Calculated properties

ordered Hf0.5Zr0.5O2 [Pc], Fe_Hf, polar orthorhombic phase, Hf and Zr in alternate (001) planes, charge +1, spin 5/2, about C1 symmetry, nucleus: O with 1 Fe at 1.86 Å and 2 Zr at 2.10 to 2.25 Å, 1.86 Å from the atom with the most spin / r²SCAN on HSE06 geometries (remark: a lower, rearranged state exists) / ¹⁷O quadrupolar coupling constant CQ -5.00 MHz / local spin population from Voronoi analysis 0.086 electrons
Hf_Si defect 2.8 Å beneath the Si/Ti-terminated (131) surface of C54 TiSi2, indexed with a < b < c / rev-vdW-DF2 (remark: this method missed its lab check on pure metals) / reaction energy ΔE for host + Hf(s) → Hf-substituted host + Si(s) 1.03 eV / solute segregation energy (zero at the corresponding site 4.6 Å deep, negative where this site is more stable) -0.16 eV
the aqueous cleavage of the Si-O bond of Si(OSiH3)F2-OSiH3 (a cluster model of SiO2) by acid hydrolysis with H3O⁺, 1 further explicit water, etchant at 1 mol/L, associative path / LC-ωPBE-D3(BJ)/SMD//B3LYP-D4 (remark: this method missed its lab check; with so few waters the separated reactants lie too high, so the etchant seems too reactive) / relative Gibbs energy of the pre-reactive complex (25 °C, separated reactants as zero) 39.8 kJ/mol / ΔG of the first intermediate (adduct) vs. separated reactants at 25 °C 88.5 kJ/mol / Gibbs free energy of the second transition state (H transfer) relative to the separated reactants at 25 °C 104.3 kJ/mol / relative free energy at 25 °C of the adduct formed as the second intermediate, with the sum of the isolated reactants set to zero 89.4 kJ/mol / G(INT3, adduct) − G(separated reactants) at 25 °C 89.8 kJ/mol / G(TS3, H transfer) − G(isolated reactants) at 25 °C 102.4 kJ/mol
wurtzite Al0.67Sc0.33N with Zn on 2.08% of the cation sites and Ti on 2.08% of the cation sites, stress-free, one quasi-random Al30Sc16TiZnN48 cell, uniform polarization reversal through the layered hexagonal structure / r2SCAN (remark: not checked against measurements) / polarisation switching barrier 80.4 meV per formula unit / energy of the switched state referenced to the as-built state, dopants staying on the same sites 7.4 meV per formula unit / spontaneous polarization Ps (half the switched charge along c) 109.9 μC/cm2
orthorhombic Si2N2O [Cmc21], N_O–O_N, charge +1, spin 1/2, about C1 symmetry, nucleus: O with 3 Si at 1.77 to 1.79 Å, part of the defect, 2.86 Å from the atom with the most spin / r²SCAN on HSE06 geometries (remark: in a test radical the isotropic part was over 25% off the all-electron value) / ¹⁷O isotropic hyperfine coupling constant 3.54 MHz / ¹⁷O anisotropic HFCC A_aniso (A∥ = A_iso + 2A_aniso) -0.10 MHz
tungsten substituting for aluminum at the Σ9 (221)[1-10] symmetric tilt grain boundary in CsCl-type NiAl, 1 solute atom per 0.74 nm² / PBEsol (remark: not checked against measurements) / segregation energy at the most stable site, relative to a substitutional site in bulk NiAl (negative = favorable segregation) -0.70 eV
WSe2, W recoil, 2H polytype, coordination 6 to Se, 150-atom box at 0 K, r2SCAN+rVV10-relaxed lattice, recoil direction about 3° from [10-10], 65° away from a neighbour bond, impact parameter 1.5 Å relative to the W atom 2.9 Å ahead, single 29.7 eV recoil trajectory / r²SCAN molecular dynamics / potential energy relative to the perfect crystal at 1057.03 fs 17.61 eV
interfacial Zn in the Rh(111)/N-TaN(0001) coincidence interface (N-terminated TaN, WC structure type), A = 1.00 nm² per solute, coincidence lattice of 16:13 surface meshes, azimuthal rotation 13.9°, TaN strained by 1.5% and 1.5% / RPBE (remark: not checked against measurements; an idealized interface, with no sites tried inside the TaN) / min E_seg vs. substitutional solute in bulk Rh (E_seg < 0: segregation favored) -0.46 eV
N_O + H near the interface of amorphous Al2O3 on amorphous In3GaZn2O8, 6.9 Å from interface 1 on the amorphous In3GaZn2O8 side / HSE06 (remark: one site in one model; a metastable level; the glass itself may hold the carrier; includes a wider rearrangement of the stack; an unsure charge correction; its depth differs with its charge; this method missed its lab check) / Fermi level above the amorphous In3GaZn2O8 VBM at which charge states +5 and +4 have equal formation energy 2.23 eV
Si–Si bond oxidation by H2O2 in the presence of HF in water (SiH(OH)2-SiH3 cluster model of Si), 3 extra explicit H2O, preassociated etchant at 1 mol/L, multistep oxidation / ωB97M-V/SMD//B3LYP-D4 (remark: this method missed its lab check) / relative Gibbs energy of the pre-reactive complex (25 °C, separated reactants as zero) 16.2 kJ/mol / G_rel of the intermediate (adduct, 25 °C, separated reactants as reference) 64.3 kJ/mol / ΔG(TS2) vs. separated reactants (Si–O forming, Si–Si and O–O breaking, 2 H transfers, 25 °C) 91.6 kJ/mol / ΔG of the product complex vs. separated reactants (25 °C) -540.3 kJ/mol
tetragonal ordered Mg0.5Zn0.5Se [P-4m2], Sn_Zn, chemically ordered alloy / r²SCAN+rVV10 with HSE06 band edges / highest stable charge state 2 e / lowest charge state that is stable 0.00 e
amorphous In-Ga-Zn oxide (In:Ga:Zn = 2:3:1), Ga atom (bonded to 5 O; to 4 O without the defect; 2.52 Å from the defect) at interstitial H (charge +1; as a hydroxyl; nearest metals Ga at 2.5 Å, In at 2.6 Å, In at 2.8 Å, In at 2.8 Å and In at 3.1 Å) / r2SCAN (remark: not checked against measurements; a learned potential made the glass; without the cell's charged background, about 0.2 eV higher per unit of positive charge; with the core hole its sign may differ) / ΔEB(Ga 1s, initial state) with respect to the pristine-film Ga average 0.09 eV / Ga 1s binding energy shift without final-state effects, relative to the same atom in the absence of the defect 0.23 eV
amorphous SiO2 surface model (OH coverage = 4.1 nm⁻²), band of the symmetric Si-O stretch of O bonded to two Si (mixed with the skeletal bend at Si bonded to C, Cl and two O; the higher in wavenumber of 2 such; 3 modes per cell) at the reacting site after the step O-H* + O-Si(nPr)Cl2* → (O)2Si(nPr)Cl* + HCl (earlier: Si(nPr)Cl3 binds at O-H and loses Cl as HCl), 1.5 nm² supercell / PBEsol (remark: one small patch, and a learned potential made the glass; the product may have lower forms) / d_avg of the bonds involved in the stretching mode 1.651 Å
pristine (10-10) face of GaN, ordered monolayer of C6H6O (R-OH → RO* + H*, R = phenyl, H* on a surface anion), 3.04 molecules/nm², 1 per cell / BEEF-vdW on rev-vdW-DF2 geometries (remark: this kind of calculation missed its lab check; such changes were mostly too negative) / surface-dipole contribution to the work function change on coating (vacuum-level step, no band bending) -0.79 eV
β-Si3N4(0001) with 6.0 NH2/nm² and 6.0 NH/nm², band of the rock of NH2 bonded to Si (the 3rd highest in wavenumber of 3 such; one mode per cell) at the reacting site after the step N-H* + Hf(NEtMe)4 → N-Hf(NEtMe)3* + HNEtMe, 1.5 nm² supercell / PBEsol (remark: not checked against measurements; the product may have lower forms) / infrared band strength per cell for out-of-plane polarisation 1.4 km/mol
amorphous In-Ga-Zn-O (In:Ga:Zn = 10:1:1), In atom (bonded to 6 O; 3.49 Å from the defect) at interstitial H (charge -1; as H on metal; nearest metals In at 1.8 Å, Zn at 2.7 Å, In at 2.9 Å, In at 3.3 Å and Ga at 3.3 Å) / HSE06 on r²SCAN geometries (remark: such values missed their lab check, which had only other elements; a learned potential made the glass; the structure isn't a minimum in HSE06; usually not the lowest form at this charge) / ¹¹⁵In quadrupolar coupling constant C_Q -416 MHz